DFT results

Sc4As3N [Pm-3m]; PET-OMAD-S (machine-learned potential) (remark: doubtful: the cell and its end members may not have kept one structure); mixing enthalpy with respect to Fm-3m ScN and Fm-3m ScAs 353.2 meV per atom